compound & symmetry & case & functional & result \\
\hline
Ca$_{3}$LaAl$_{8}$ & P3m1, #156 & - & MACE-MPA-0 (machine-learned potential) & frequency of the lowest Γ-point optical mode (negative values denote imaginary frequencies) 99.39 cm⁻¹ \\
RbAgTiF$_{6}$ & P312, #149 & - & r2SCAN+D3(BJ)-ATM & frequency of the lowest Γ-point optical mode (negative values denote imaginary frequencies) -31.02 cm⁻¹; one-third of the trace of the high-frequency dielectric tensor 2.205; direction-averaged n(0) 1.485; birefringence (n$_{e}$ − n$_{o}$) -0.097 \\
ordered Sc$_{0.5}$In$_{0.5}$N & Pmmn, #59 & - & PET-OMat-S (machine-learned potential) & frequency of the lowest Γ-point optical mode (negative values denote imaginary frequencies) 109.0 cm⁻¹ \\
Ni$_{3}$In$_{2}$Bi & P$\bar{6}$m2, #187 & - & optB88-vdW & frequency of the lowest Γ-point optical mode (negative values denote imaginary frequencies) 76.58 cm⁻¹ \\
Cd$_{2}$Zn$_{3}$S$_{2}$Te$_{3}$ & R3m, #160 & P = 1 GPa & HSE06 & frequency of the lowest Γ-point optical mode (negative values denote imaginary frequencies) 25.85 cm⁻¹ \\
V6NiPt & Pm-3 & - & PBEsol & frequency of the lowest Γ-point optical mode (negative values denote imaginary frequencies) 121.8 cm⁻¹ \\
Cd$_{2}$HgSeTe$_{2}$ & Imm2, #44 & - & PBEsol & frequency of the lowest Γ-point optical mode (negative values denote imaginary frequencies) 23.37 cm⁻¹ \\
MnGaSi & I4/mmm & - & HISS & frequency of the lowest Γ-point optical mode (negative values denote imaginary frequencies) 95.84 cm⁻¹ \\
Y$_{5}$N$_{4}$ & R$\bar{3}$m, #166 & - & rVV10 & frequency of the lowest Γ-point optical mode (negative values denote imaginary frequencies) 63.35 cm⁻¹ \\
BaSnSb$_{2}$O$_{8}$ & P$\bar{3}$m1, #164 & - & PBEsol+D3(BJ) & frequency of the lowest Γ-point optical mode (negative values denote imaginary frequencies) -114.1 cm⁻¹; one-third of the trace of the high-frequency dielectric tensor 3.770; direction-averaged n(0) 1.942; birefringence (n$_{e}$ − n$_{o}$) -0.072 \\
Ti$_{3}$Pt$_{2}$CoAl$_{3}$ & P$\bar{6}$2m, #189 & - & HISS & frequency of the lowest Γ-point optical mode (negative values denote imaginary frequencies) 106.9 cm⁻¹ \\
AsF$_{4}$ & P1, #1 & P = 4.5 GPa & HSE06+D3(BJ) & frequency of the lowest Γ-point optical mode (negative values denote imaginary frequencies) 24.65 cm⁻¹ \\